Zn3HgS4 [P-43m] was studied in Stillinger-Weber (force field), where its energy relative to the composition-weighted average of ZnS and HgS in their F4̄3m forms equals 9.134 meV/atom.